Simulation summary

## ZrO2 (zirconia) (P42/nmc), (100) face, 21.7 Å thick layer
PBEsol results
electron affinity: 2.4 eV
experimental value: ZrO2 (phase not stated): electron affinity 2.07 eV

## Ga2BSbAs2 (P3m1)
r²SCAN results
lattice constant a: 3.904 Å
lattice constant c: 9.653 Å
density: 5.497 g/cm³
mean distance to the nearest neighbour: 2.298 Å
shortest distance between two atoms: 2.084 Å